When PrCu2In (space group Fm-3m) is calculated with DFT (r2SCAN), the interband ε2 (0.5 eV) is 36, the interband ε2 (0.75 eV) is 33, the interband ε2 (1 eV) is 24, the interband ε2 (1.25 eV) is 20, the interband ε2 (1.5 eV) is 17 and the interband ε2 (2 eV) is 22.
When monoclinic La4Ni2N (space group C2/m) is calculated with DFT (r2SCAN), the interband ε2 (0.5 eV) is 70, the interband ε2 (0.75 eV) is 50, the interband ε2 (1 eV) is 29, the interband ε2 (1.25 eV) is 22, the interband ε2 (1.5 eV) is 21 and the interband ε2 (2 eV) is 17.
When rhombohedral ScTi3Ni4 (space group R-3m) is calculated with DFT (r2SCAN), the interband ε2 (0.5 eV) is 85, the interband ε2 (0.75 eV) is 55, the interband ε2 (1 eV) is 41, the interband ε2 (1.25 eV) is 28, the interband ε2 (1.5 eV) is 20 and the interband ε2 (2 eV) is 13.
We ran r2SCAN+rVV10 on zinc-blende HgSe (space group F-43m) and found that its interband ε2 (0.5 eV) is 4.9, its interband ε2 (0.75 eV) is 4.5, its interband ε2 (1 eV) is 4.5, its interband ε2 (1.25 eV) is 4.5, its interband ε2 (1.5 eV) is 4.7 and its interband ε2 (2 eV) is 6.1.